Simulation summary

[OFR2] TaCo2Al [Fm-3m, cubic], +2% biaxial strain in the (110) plane: volume = 13.1 Å³/atom